2H-WSe2 (+2.25% shear strain between [1-100] and [11-20]) was studied in r²SCAN+D3(BJ), where its minimum optical phonon frequency ω_min at the Γ point (imaginary modes negative) equals 22.05 cm⁻¹.

IrZn2Ge (P63/mmc) was studied in DFT (PBEsol), where its electronic DOS in a window of about ±0.2 eV centered on the Fermi energy equals 0.199 states/eV per atom, its G_VRH equals 56.33 GPa, its Hill Young's modulus E_H equals 150.7 GPa, its elastic modulus C11 equals 277.4 GPa, its elastic modulus C12 equals 186.4 GPa and its elastic modulus C13 equals 56.80 GPa.

Within HSE06 hybrid DFT, VZn2Ga (P4/mmm, No. 123) is found to have an elastic modulus C13 of 72.61 GPa, an elastic modulus C33 of 229.3 GPa, an elastic modulus C44 of 89.13 GPa, a Hill-averaged Poisson ratio of 0.232, an isotropic aggregate V_P of 5.652 km s⁻¹ and a transverse elastic wave velocity in the polycrystal of 3.341 km s⁻¹.

wurtzite-derived Zn2PN3 (-1% uniaxial strain along [100]) was studied in r2SCAN meta-GGA, where its minimum optical phonon frequency ω_min at the Γ point (imaginary modes negative) equals 130.8 cm⁻¹, its relative permittivity ε_r (electronic contribution, averaged over directions) equals 5.018 and its polarization-averaged long-wavelength refractive index equals 2.240.